Simulation summary

1. VCr2AlB4 (Pmmm), neutral O interstitial, 32-atom cell, from the pure elements: DFT (LDA) (remark: doubtful: it includes the strain energy of another functional's geometry) defect formation energy -2.37 eV
2. Hf3RhAu2Al3 (P-62m), (10-10) surface, 5.8 Å film: MS-B86bl work function 3.43 eV
3. barium calcium ruthenium oxide Ba2CaRuO6 (#225), Ta_Ca, 1 of 4 replaced: PET-OMat-S (machine-learned potential) (remark: not the ground state) substitution energy -3.05 eV
4. Mg2Zn4S5Se (Cm), neutral S vacancy (site 1 of 5), 36-atom cell, from the pure elements: DFT-HSE06 defect formation energy 4.19 eV
5. intermetallic SrAu2ZnSn (#119), (100) facet, 4.4 Å thick film: DFT (LDA) calculated band gap 0.00 eV
6. Ta2NbAl2, (100) film, about 14 Å thick (on the ordered crystal's own axes), with In for the outermost Al: optB88-vdW density of states within about 0.2 eV of the Fermi level 0.578 states/eV per atom
7. intermetallic MoCuAl4 (#123): DFT (LDA) density of states within about 0.4 eV of the Fermi level 0.489 states/eV per atom
8. Ta2MoPd (P4/mmm), (110) surface, 9.1 Å film: EAM (force field) surface energy 1.93 J/m²